DFT-r2SCAN gives Cs2HfW3O12 (C2) a nearest-neighbour bond length d(W–O) of 1.80 Å, a nearest-neighbour bond length d(Hf–O) of 2.06 Å and a nearest-neighbour bond length d(Cs–O) of 3.12 Å. DFT-r2SCAN gives orthorhombic thorium digermanide (Cmmm) an ε1 at 633 nm of 4.4 and an ε″(633 nm) of 17. DFT-r2SCAN predicts that tetragonal AgMgLa2 (P4/mmm) has a bulk modulus of 42 GPa. DFT-r2SCAN predicts that orthorhombic SrLiAs (Pnma) has a single-crystal elastic constant C11 of 81.0 GPa, a single-crystal elastic constant C12 of 19.2 GPa, a single-crystal elastic constant C13 of 27.7 GPa, a single-crystal elastic constant C22 of 96.9 GPa, a single-crystal elastic constant C23 of 34.4 GPa and a single-crystal elastic constant C33 of 47.6 GPa.